Simulation summary

As4P3I3 [Cm], nanosheet, thickness of 2 layers / PBE+D3(BJ) (remark: doubtful) / E_vac − E_F 4.75 eV
Ru2Co3Si5 [P4/mmm], (110) facet, d_slab = 4.1 Å / r2SCAN meta-GGA / E_vac − E_F 5.05 eV